{"compound": "Na2SrSiS4", "space_group": "P-421m", "method": "GGA-PBEsol", "energy relative to the I-42m order [meV/atom]": 80.14}
{"compound": "LaBiAl2O6", "space_group": "P4/nbm", "method": "LDA", "energy relative to the I-42m order [meV/atom]": 3.591}
{"compound": "ordered Hf0.75Zr0.25O2", "space_group": "No. 25", "method": "r²SCAN+rVV10", "energy relative to the I-42m order [meV/atom]": -0.084}
{"compound": "cadmium indium selenide", "space_group": "No. 40", "method": "HSEsol", "remark": "doubtful: it includes the strain energy of another functional's geometry", "energy relative to the I-42m order [meV/atom]": 14.98}
{"compound": "ordered AlP0.25As0.75", "space_group": "No. 38", "method": "MACE-MPA-0 (machine-learned potential)", "energy relative to the I-42m order [meV/atom]": 6.661}
{"compound": "Li2PbGeS4", "space_group": "P-421m", "method": "LDA", "remark": "doubtful: it includes the strain energy of another functional's geometry", "energy relative to the I-42m order [meV/atom]": 261.1}